Crystal & Symmetry & Case & Functional & Remark & Principal ⁷⁵As hyperfine value (smallest in size) [MHz] & Principal ⁷⁵As hyperfine value (middle in size) [MHz] & Principal ⁷⁵As hyperfine value (largest in size) [MHz] \\
\hline
zinc-blende GaAs & F-43m & Ga on As's site, charge +1, spin 3/2, about Td symmetry, nucleus: As with 4 Ga at 2.45 Å, 6.95 Å from the atom with the most spin, mean of 12 alike & HSE & the ground state is unsure; the isotropic part lacks core polarization; in a test radical the isotropic part was over 25% off the all-electron value & -0.09 & -0.10 & 1.17 \\